* orthorhombic Ta₃W₁₃ (space group Amm2, orthorhombic), Hf_Ta (next to 2 Ta and 6 W), 1 out of 6: TM density of electronic states g(E) within roughly 0.4 eV on either side of the Fermi level 0.392 states/eV per atom
* tetragonal NiCu₂Al (space group I-4m2, tetragonal), neutral Al_Ni, supercell of 32 atoms: HSE06 density of electronic states g(E) within roughly 0.4 eV on either side of the Fermi level 0.287 states/eV per atom
* cubic Mg₇TiH₁₆ (space group Fm-3m, cubic), neutral Va_Mg (site 1 of 2), supercell of 24 atoms: HSE06 (remark: doubtful: the run may have ended in a false, metastable or unconverged electronic or spin state) density of electronic states g(E) within roughly 0.4 eV on either side of the Fermi level 0.131 states/eV per atom, spin polarisation of the electronic states near the Fermi level 61.14 %, net μ_spin per cell 0.565 μB, maximum local spin moment 0.239 μB
* D019 Ni₃In, Ag_Ni, with 8.33% silver: PBEsol density of electronic states g(E) within roughly 0.4 eV on either side of the Fermi level 1.185 states/eV per atom, spin polarisation of the electronic states near the Fermi level -6.53 %, maximum local spin moment 0.089 μB